Simulation summary

HSE06 hybrid DFT predicts that CaZnAg4 [F-43m] (on the lattice of CaMgAg4) has a density of electronic states g(E) within roughly 0.2 eV on either side of the Fermi level of 0.452 states/eV per atom.